First-principles data

Compound & Symmetry & System & Functional & Result \\
\hline
intermetallic NdNi4Cu & Cmmm & -0.75% biaxial strain parallel to (001) & PBEsol & largest atomic spin magnetic moment 2.903 Bohr magnetons; ⟨σ∥⟩ (tension positive) -2.148 GPa \\
sodium lithium chromium oxide (NaLi2CrO4) & I-42m & 7.5 GPa & HSE06 & largest atomic spin magnetic moment 0.980 Bohr magnetons \\
magnesium manganese tungsten oxide (Mg2MnWO6) & P21/c & - & HSE06 & largest atomic spin magnetic moment 4.490 Bohr magnetons \\
sodium indium molybdenum fluoride (NaInMoF6) & P312 & - & PBEsol+SOC & largest atomic spin magnetic moment 1.685 Bohr magnetons; maximum on-site orbital magnetic moment (absolute value) 0.267 Bohr magnetons \\